[r²SCAN+rVV10] HoAgSeS (space group P3m1): formation energy = -1.48 eV per atom
[r2SCAN] RhTaO4 (space group I41md): formation energy = -2.18 eV per atom
[r2SCAN] TiAlSc3Ge3O14 (space group No. 166), NSP calculation: formation energy = -2.83 eV per atom
[r2SCAN] Mo7Cr8FeF48 (space group No. 148): formation energy = -2.86 eV per atom
[r2SCAN] CdPd6Nb (space group No. 123): formation energy = -0.44 eV per atom
[r2SCAN] Pt2Se (space group No. 62): formation energy = 0.02 eV per atom
[r2SCAN] BaZn2P2O8 (space group No. 14): formation energy = -2.51 eV per atom
[r²SCAN+rVV10] In2Sc4O (space group No. 139): formation energy = -1.28 eV per atom